compound	symmetry	functional	colour CIELAB (L*)	colour CIELAB (a*)	colour CIELAB (b*)	colour CIELAB (C*)
intermetallic CaCuSn$_{2}$	Cmcm	r2SCAN	78	3	-6	6
LaYSi	I4/mmm	r2SCAN	75	2	6	6
intermetallic MgZr$_{4}$	I4/m	r2SCAN	81	1	4	4
ordered Ba$_{0.2}$Ca$_{0.8}$Zn	P4/mmm	r2SCAN	80	-2	0.00	2
strontium rhodium germanide Sr$_{2}$Rh$_{3}$Ge	R$\bar{3}$m	r2SCAN	81	-2	6	6
LaAs$_{2}$P$_{3}$	P2$_{1}$/m	r2SCAN	71	1	0.00	1
yttrium palladium sulfide Y$_{5}$PdS$_{4}$	C2/m	r2SCAN	74	2	18	18
rhodium lead sulfide Rh$_{3}$Pb$_{2}$S$_{2}$	R$\bar{3}$m	r2SCAN	72	4	0.00	4
intermetallic YMg$_{3}$Rh$_{4}$	P4/mmm	r2SCAN	79	-2	3	4
La$_{6}$GeSe$_{2}$S$_{3}$	C2/m	r²SCAN+rVV10	58	4	6	7
lanthanum rhodium phosphide LaRh$_{2}$P	Cmcm	r2SCAN	74	2	-1	2
intermetallic La$_{4}$IrPt$_{2}$	C2/m	r2SCAN	72	7	3	8